First-principles data

## free-standing ZrO2 slab (parent phase: tetragonal P42/nmc, orientation: (101), cation layers: 5), hkl in the 3.6 × 3.6 × 5.2 Å cell setting, 3 NH3/45 Å² adsorbed on each face
r2SCAN on r2SCAN+rVV10 geometries results
remark: not checked against measurements
energy of the uncleaved crystal above the bulk monoclinic phase (space group P21/c): 79.8 meV per cation

## free-standing Hf0.5Zr0.5O2 slab (parent phase: tetragonal P42/nmc, orientation: (001), cation layers: 6), 2 NH3 adsorbed on each side of the slab per 26 Å² cell, Hf and Zr on alternating planes, indexed to a 3.6 × 3.6 × 5.2 Å bulk cell
LDA on r2SCAN+rVV10 geometries results
remark: not checked against measurements
energy of the uncleaved crystal above the bulk monoclinic phase (space group P21/c): 84.5 meV per cation

## freestanding (111)-oriented film of cubic HfO2 (P-43m, 3 cation layers thick), clean surface, symmetry-constrained
one-shot HSE06 on r2SCAN+rVV10 orbitals and geometries results
remark: not checked against measurements
energy of the uncleaved crystal above the bulk monoclinic phase (space group P21/c): 184.8 meV per cation